Formula & Space group & System & experiment & Functional & Remark & Surface energy [J/m²] \\
\hline
PdNiSi$_{2}$ & P2$_{1}$/m & (001) surface, 5.8 Å film & - & DFT (PBEsol) & - & 1.92 \\
ZrNiSi$_{2}$ & Pmn2$_{1}$ & (100) surface, 3.8 Å film & - & DFT (PBEsol) & - & 1.71 \\
χ-WCo$_{3}$ & - & (0001) surface, 4.1 Å film & - & PET-OMat-S (machine-learned potential) & - & 2.54 \\
rutile WO2 & P42/mnm & (100) surface, 5.0 Å film & - & WC & - & 2.09 \\
Ti3O5 & Cmcm & (001) surface, 9.9 Å film & - & DFT (PBE) & doubtful: it includes the strain energy of another functional's geometry & 1.03 \\
alpha-NaFeO2-type SrHfN$_{2}$ & - & (11$\bar{2}$0) surface, 4.9 Å film & - & PET-MAD-S 1.6 (machine-learned potential) & - & 2.02 \\
hexagonal Ag2O & P-3m1 & (10-11) surface, 12.1 Å film & - & DFT (PBE) & - & 0.51 \\
Al$_{2}$CS & R3m & (11$\bar{2}$0) surface, 5.1 Å film & - & DFT (PBEsol) & - & 0.97 \\
W3GeSi5 & Fmm2 & (010) surface, 6.8 Å film & - & MACE-MPA-0 (machine-learned potential) & - & 2.02 \\
MnP-type IrSi & - & (001) surface, 6.3 Å film & - & DFT (PBE) & doubtful: it includes the strain energy of another functional's geometry & 2.32 \\
CrTaO4 & I41md & (110) surface, 9.3 Å film & - & DFT (PBEsol) & - & 1.33 \\
ZrTiN$_{2}$ & P4/mmm & (110) surface, 4.5 Å film & - & DFT (PBE) & - & 1.29 \\
MgHgSeTe & R3m & (11$\bar{2}$0) surface, 6.7 Å film & - & DFT (PBEsol) & - & 0.31 \\
HfMoSi & Pnma & (010) surface, 5.2 Å film & - & DFT (PBE) & doubtful: it includes the strain energy of another functional's geometry & 2.64 \\
Mn$_{3}$Pt & P6$_{3}$/mmc & (0001) surface, 6.0 Å film & - & DFT (PBEsol) & doubtful & 3.08 \\
rock-salt RbF & Fm-3m & (001) surface, 14.4 Å film & - & SevenNet-0 (machine-learned potential) & - & 0.15 \\
ZrTiGe2Si2 & F222 & (110) surface, 4.3 Å film & - & DFT-LDA & doubtful: it includes the strain energy of another functional's geometry & 1.51 \\
In$_{2}$ScAlN$_{4}$ & Cm & (010) surface, 8.6 Å film & - & DFT (PBE) & - & 1.31 \\
InGaNAs & P3m1 & (11-20) surface, 7.4 Å film & - & DFT (PBEsol) & doubtful: it includes the strain energy of another functional's geometry & 0.00 \\
KO$_{3}$Br & R3m & (11$\bar{2}$0) surface, 9.1 Å film & - & PBE+D3(BJ) & doubtful: it includes the strain energy of another functional's geometry & 0.26 \\
Ga2Al3As5 & R3m & (11-20) surface, 6.1 Å film & - & DFT-LDA & doubtful: it includes the strain energy of another functional's geometry & 0.92 \\
LaNiBN & P4/nmm & (001) surface, 22.4 Å film & - & PET-OMat-S (machine-learned potential) & - & 0.74 \\
SrPbTe$_{2}$ & R$\bar{3}$m & (11$\bar{2}$0) surface, 7.1 Å film & - & DFT (PBE) & - & 0.51 \\
HfVO$_{4}$ & Cmmm & (010) surface, 6.6 Å film & - & PET-OMat-S (machine-learned potential) & - & 0.67 \\
argutite (GeO$_{2}$) & - & (001) surface, 5.8 Å film & - & DFT (PBEsol) & doubtful: it includes the strain energy of another functional's geometry & 1.79 \\
Cu$_{4}$Al$_{3}$ & R$\bar{3}$m & (11$\bar{2}$0) surface, 6.7 Å film & - & DFT (PBEsol) & - & 1.36 \\
cubic BaF2 & Fm-3m & (111) surface, 3.6 Å film & surface energy 0.28 J/m² (single crystal, (111) face, low temperature, cleavage) & DFT-LDA & doubtful: it includes the strain energy of another functional's geometry & 0.46 \\
Ti$_{2}$CN & R$\bar{3}$m & (10$\bar{1}$0) surface, 5.2 Å film & - & DFT (PBEsol) & - & 3.90 \\
C54-TiSi$_{2}$ & - & (100) surface, 5.9 Å film & - & PET-OMAD-S (machine-learned potential) & - & 2.29 \\
hexagonal close-packed Ru & - & (10$\bar{1}$0) surface, 11.8 Å film & - & EAM (force field) & - & 2.93 \\
cubic Ti$_{2}$C & - & (001) surface, 8.6 Å film & - & DFT (PBEsol) & doubtful: it includes the strain energy of another functional's geometry & 2.14 \\
ZnPbNP & P3m1 & (11$\bar{2}$0) surface, 5.7 Å film & - & PBE+D3(BJ) & doubtful: it includes the strain energy of another functional's geometry & 0.95 \\